| Crystal | Case | Method | Remark | Charge state with the lowest formation energy at every Fermi level in the GaN gap [e] |
|---|---|---|---|---|
| N dangling bond (backed by three Ga) with Se in place of the N near the interface of Al2O3 on GaN(0001) | distance from interface 2 1.3 Å, within GaN, (000-1) N-face in contact with Al<sub>2</sub>O<sub>3</sub> | HISS | one site in one model; shallow levels aren't counted | 0.00 |
| Si on Ga's site near the interface of Si3N4 on the polar faces of GaN | 5.9 Å into the GaN from interface 1, the Ga face, (0001), of GaN against Si3N4, at a site bonded to 4 N | HISS | one site in one model; shallow levels aren't counted | 1 |
| Ga dangling bond (backed by three N) with added Cl near the interface of SiO2 on the polar faces of GaN | distance from interface 1 0.7 Å, within GaN, (0001) Ga-face in contact with SiO<sub>2</sub> | r2SCAN | one site in one model; shallow levels aren't counted; a lower structure may be missing; the passivant also bonds to other atoms | 0.00 |